Simulation summary

Zn-doped GaSb (10^19.95 cm⁻³) grown at 700 °C with an anion share of 0.9 was studied in HSE (33% exact exchange) defect energies in mass action (remark: in holes, at the solubility limit), where its log10 of the doping limit per cm³ equals 20.51.